Simulation summary

Crystal; Space group; System; Theory; Remark; Electron affinity [eV]
CsRbH2; R-3m; (11-20) surface, 6.4 Å film; GGA-PBEsol; -; 1.15
rhombohedral ordered InSe0.5S0.5; R3m, No. 160; two-dimensional structure, 1-layer; PBE+D3(BJ); doubtful; 4.33
(11-20) rhombohedral In2Ga2AlAs5 surface; R3m, No. 160; 6.2 Å thin film; AM05; -; 4.57
(11-20) hexagonal HfSiC2 surface; P6_3mc, No. 186; 8.4 Å thin film; HSE06@PBE; -; 2.76